DFT results

vapor-phase conversion of NbBr5 and AlCl3 into NbBr4Cl and AlBrCl2 by exchange of ligands / PBE0-D3(BJ)//ωB97X-D3(BJ) (remark: not checked against measurements) / enthalpy of reaction at 298 K: 1.6 kJ mol⁻¹
gas-phase reaction Y(NiPr2)3 → YH(NiPr2)2 + iPrN=CMe2 / ωB97M(2)//PBE0-D3(BJ) (remark: not checked against measurements) / reaction enthalpy at 298 K: 180.5 kJ mol⁻¹